With rev-vdW-DF2//r2SCAN+rVV10, we obtain for the reaction [C5H7O2]* + Hf(NMe2)4 → NMe2* + [C5H7O2]Hf(NMe2)3 (Hf(NMe2)4 = tetrakis(dimethylamido)hafnium) at a full inhibitor layer of acetylacetone (enol) (bound by Hacac + NH2* → C5H7O2* + NH3; 3.4 per nm²), less one molecule per cell, on amorphous Si3N4, surface groups: 4.3 NH2/nm² + 4.3 NH/nm² (lateral cell area: 1.16 nm²) (remark: not checked against measurements; from a constrained structure, not a true saddle; its edge-sharing tetrahedra may be unusually reactive; one patch of a glass that a learned potential made; the slab has a lower form) a transition-state energy relative to the separated reactants of 3.20 eV and a surface reaction barrier starting from the adsorbed state of 4.10 eV.
With optB88-vdW//r2SCAN+rVV10, we obtain for the reaction [C4H9S]* + HfCp(NMe2)3 → NMe2* + [C4H9S]Hf(C5H5)(NMe2)2 (HfCp(NMe2)3 = (cyclopentadienyl)tris(dimethylamido)hafnium) at a full inhibitor layer of butanethiol (bound by BuSH → C4H9S* + ½ H2; 5.7 per nm²), less one molecule per cell, on Ru(0001) (clean surface) (lateral cell area: 1.57 nm²) (remark: not checked against measurements; from a constrained structure, not a true saddle) a transition-state energy relative to the separated reactants of 4.16 eV and a surface reaction barrier starting from the adsorbed state of 5.08 eV.
With optB88-vdW//r2SCAN+rVV10, we obtain for the reaction O-H* + TiBr4 → O-TiBr3* + HBr at a full inhibitor layer of (dimethylamino)trimethylsilane (bound by SiMe3(NMe2) + H* → SiC3H9* + C2H7N; 0.7 per nm²) on methylated amorphous SiO2 (a model of SiOCH), with 2.8 Si-CH3 and 1.4 OH per nm² (1.45 nm² cell) (remark: not checked against measurements; one patch of a glass that a learned potential made; the slab may have a lower form) a transition-state energy relative to the separated reactants of 0.35 eV, a surface reaction barrier starting from the adsorbed state of 1.04 eV, an E_TS(inhibited) − E_TS(uninhibited), each at its best site of 0.51 eV, a ΔE_rxn (separated reactants → adsorbed products) of -0.19 eV and a net reaction energy with reactants and products at infinite separation of 0.31 eV.
Calculations on the reaction AlMe2(OiPr) → AlMe(OiPr)* + Me* (AlMe2(OiPr) = isopropoxodimethylaluminium) at a full inhibitor layer of acetylacetone (enol) (bound by Hacac → C5H7O2* + ½ H2; 2.7 per nm²) on W(110) (clean surface) (lateral cell area: 1.48 nm²) with rev-vdW-DF2//r2SCAN+rVV10 (remark: not checked against measurements; from a constrained structure, not a true saddle) yield a transition-state energy relative to the separated reactants of 0.65 eV, a surface reaction barrier starting from the adsorbed state of 1.15 eV and an E_TS(inhibited) − E_TS(uninhibited), each at its best site of 3.20 eV.